Calculated properties

[optB88-vdW//rev-vdW-DF2] the reaction BH* → B* + H* on Mo(111) (remark: not checked against measurements): reaction energy (each species adsorbed separately) = 0.07 eV